DFT results

Q: What does r2SCAN meta-GGA give for Ga at the Ti position in ordered Zr0.5Ti0.5Te2 (P2/m) (1 out of 4) (remark: doubtful: it includes the strain energy of another functional's geometry)?
A: The substitution energy is 2.52 eV.

Task: estimate the GGA-PBEsol result for Pb substituting for Ga (site 1 of 3) in La2Pt3InGa4 (C222) (1 in 12).
Answer: substitution energy 1.22 eV